Simulation summary

- gaseous Pd(O2CH)⁺, singlet, cation of: (formato)palladium: ωB97X-D3(BJ) Hirshfeld charge on the Pd atom 0.95 e, Hirshfeld charge on the formato ligand 0.05 e